Benchmark for PuIn3 (Pm-3m)

Density: calculated: PBEsol 10.25 g/cm³; r²SCAN 9.72 g/cm³ | experiment: 9.9 g/cm³ (partially ordered AuCu3 type, X-ray)
Lattice constant a: calculated: PBEsol 4.568 Å | experiment: 4.607 Å (partially ordered AuCu3 type); 4.61 Å (Cu3Au type)